DFT results

Crystal, Space group, Case, Functional, Remark, Result, experimental value
YPt2B2C (yttrium platinum borocarbide), "I4/mmm, No. 139", -, PET-OMat-S (machine-learned potential), -, Voigt–Reuss–Hill shear modulus 83.00 GPa; aggregate Young's modulus Y (VRH) 219.3 GPa; stiffness matrix element C11 293.1 GPa; stiffness matrix element C12 167.2 GPa; stiffness matrix element C13 141.6 GPa; stiffness matrix element C33 356.9 GPa, -
BiSb3STe5, "R3m, No. 160", -, SCAN+rVV10, doubtful: the gap is so narrow that the bands may be inverted, CBM effective mass 0.11 m0, -
Pd6Sc2ZrMg3, "Immm, No. 71", -, PET-OMAD-S (machine-learned potential), -, volume per atom 16.7 Å³/atom, -
Al8P5Sb3, "Pm, No. 6", -, DFT (LDA), -, calculated bandgap 0.42 eV, -
AlInSi2S6, Cm, +1.2% uniaxial strain along [100], MACE-MPA-0+D3(BJ) (machine-learned potential), -, energy difference ΔE with respect to the unstrained lattice 0.362 meV/atom; tension-positive uniaxial stress 0.433 GPa, -
ReV3Ta2, "R-3m, No. 166", -, DFT-r2SCAN, -, N(E) within ~0.2 eV of EF 0.422 states/eV per atom, -
AlInCu2Au2Ti2, "P-4m2, No. 115", -, r2SCAN+rVV10, -, formation energy from the elements -0.32 eV/atom, -
Na2HOBr, "P21/m, No. 11", -, SevenNet-0 (machine-learned potential), -, volume per atom 17.4 Å³/atom, -
Ga2ZnAg2, "P-3m1, No. 164", -, MACE-MPA-0 (machine-learned potential), -, Voigt–Reuss–Hill shear modulus 12.53 GPa; aggregate Young's modulus Y (VRH) 35.26 GPa; stiffness matrix element C11 84.91 GPa; stiffness matrix element C12 50.92 GPa; stiffness matrix element C13 46.66 GPa; stiffness matrix element C33 110.2 GPa, -
Zn2STe, P3m1, +3% uniaxial strain along [0001], DFT (LDA), doubtful: the gap is so narrow that the bands may be crossed or inverted, calculated minimum direct band gap 0.103 eV, -
ScAlN2, R-3m, at 16 GPa, DFT-r2SCAN, -, volume change -5.787 %, -
PtRhSi, "F-43m, No. 216", -, DFT (LDA), -, volume per atom 14.3 Å³/atom, -
Y2Pd2PBiO2, "P4mm, No. 99", -, DFT-HSE06, -, volume per atom 18.6 Å³/atom, -
monoclinic gallia, -, -, DFT-HSE06, -, calculated bandgap 4.11 eV, "band gap = 4.8 eV (β, 298 K)"
RuBaSb, "P4/nmm, No. 129", -, DFT-PBEsol, -, stiffness matrix element C33 31.23 GPa; stiffness matrix element C44 13.43 GPa; Poisson's ratio (Voigt–Reuss–Hill average) 0.234; longitudinal wave speed cL in a polycrystal 3.125 km s⁻¹; polycrystalline shear wave velocity 1.841 km s⁻¹; elastic Debye temperature θD 202.3 K, -
AuCoP, "P4/nmm, No. 129", -, DFT-HSE06, -, formation energy from the elements 0.05 eV/atom, -